Crystal, System, Theory, Site spin magnetisation (Voronoi-cell integration) [electrons]
c-indium oxide, "complex formed by indium-site magnesium and indium-site molybdenum, charge +1, spin 1/2, on the In site with 6 O at a mean 2.18 Å and the In site with 6 O at a mean 2.19 Å, about C1 symmetry, nucleus: Mo with 6 O at 1.81 to 2.20 Å, part of the defect and with the most spin", r2SCAN on HSE06 geometries, 0.801